Calculated properties

Compound & System & Theory & Result \\
\hline
reaction Me-amd* + O* → CH3NC(CH3)NCH2* + OH* on Ru(0001) & Me-amd: N,N'-dimethylacetamidinate & RPBE//rev-vdW-DF2 & transition-state energy relative to the separately adsorbed reactants 1.41 eV \\
low quartz (silica) & Se replacing O, charge +1, spin 1/2, about C1 symmetry, nucleus: O with 2 Si at 1.62 Å, 2.88 Å from the atom with the most spin & r²SCAN on HSE06 geometries & quadrupolar coupling constant χ of oxygen-17 -5.09 MHz; Voronoi spin population of the atom 0.031 electrons \\